crystal, system, functional, remark, quadrupole coupling C_Q of ¹¹⁵In [MHz], field-gradient asymmetry η
amorphous ternary oxide containing indium and zinc in a mole ratio of 2 to 1, "In atom (with a share of the trapped electrons; neighbours O at 2.13, 2.18, 2.20 and 2.23 Å; nearest metal In at 2.85 Å; 1.86 Å from the defect) at an O vacancy holding one H (charge -1; as H on metal; the missing O was bonded to 3 In; nearest metals In at 1.9 Å, In at 2.0 Å, In at 2.7 Å, Zn at 3.0 Å and Zn at 3.1 Å)", LAK on r²SCAN geometries, "such values missed their lab check, which had only other elements; a learned potential made the glass; it may ionize in a larger cell; metals trap two of the electrons, and in HSE06 such forms are almost never as stable as charge +1", -178, 0.12